{"compound": "CsNpPo2", "space_group": "P63/mmc", "method": "r2SCAN+rVV10", "energy separation to the next valence band of the same spin [eV]": 0.00}
{"compound": "PdGa5", "space_group": "I4/mcm", "method": "r²SCAN", "hyperbolic spectral bandwidth Δ(ħω) [eV]": 0.00, "average interband contribution to Im(ε) in the 800–2500 nm range": 59}
{"compound": "Fe6RhIr", "space_group": "P4/mmm", "method": "r²SCAN", "density of states at the Fermi level with spin-orbit coupling [per eV per atom]": 0.30, "cohesive energy with SOC [eV per atom]": 5.06}
{"compound": "Y4ZrAs5", "space_group": "I4/m", "method": "r²SCAN", "DOS at EF [per eV per atom]": 0.21}